Simulation summary

compound, space group, method, lattice thermal conductivity along a at 300 K by the Boltzmann equation in HSE06 [W/(m K)], lattice thermal conductivity along b at 300 K by the Boltzmann equation in HSE06 [W/(m K)], lattice thermal conductivity along c at 300 K by the Boltzmann equation in HSE06 [W/(m K)], free path beyond which half of the heat is carried at 300 K by the Boltzmann equation in HSE06 [nm], mean lattice thermal conductivity with one isotope of each element at 300 K by the Boltzmann equation in HSE06 [W/(m K)], share of the heat-carrying phonons' scattering that is by four-phonon collisions at 300 K by the Boltzmann equation in HSE06 [%]
MgP4, P21/c, HSE06, 6.73, 7.89, 8.95, 49.2, 7.82, 10.0